First-principles data

monoclinic Al4 N4 Na1 Ti7 (Pm, monoclinic), near configuration by PET-OMAD-S (machine-learned potential) -> pair interaction energy E_int (negative values indicate attraction) -0.126 eV
tetragonal Al4 Ga4 Mg5 (I4/m, tetragonal) by r2SCAN -> a-axis length 10.87 Å, c lattice constant 4.112 Å, D_calc 3.474 g/cm³, average distance from each atom to its closest neighbor 2.700 Å, shortest interatomic distance 2.611 Å
rhombohedral O8 V2 Zn3 (R-3m, rhombohedral) by PBEsol -> electron effective mass 3.76 m_0
hexagonal Li1 Nb1 O2 (P6_3/mmc, hexagonal), point defect Mn(Li), doped with 5.56% manganese by AM05 -> total spin moment ms of the cell 4.005 Bohr magnetons, highest spin magnetic moment among all atomic sites 4.026 Bohr magnetons
Sc2TaNbGe2, (001) film, about 15 Å thick, with Hf for the outermost Sc by HSE06 -> calculated bandgap 0.00 eV
orthorhombic Ag3 Au4 La2 (Fmmm, orthorhombic), (001) facet, d_slab = 14.5 Å by r2SCAN -> surface formation energy 0.86 J/m²
tetragonal Hf2 Mg1 Zr1 (P4mm, tetragonal) by r2SCAN -> a-axis length 3.128 Å, c lattice constant 9.240 Å, D_calc 8.677 g/cm³, average distance from each atom to its closest neighbor 3.109 Å, shortest interatomic distance 3.090 Å
tetragonal Li1 O1 (P4_2/mnm, tetragonal), point defect K(Li), site fraction 1/16 by LDA (remark: doubtful: it includes the strain energy of another functional's geometry) -> substitution energy 1.48 eV